DFT results

MoReS3Se (P2/m)
functional: rVV10
bulk modulus: 50 GPa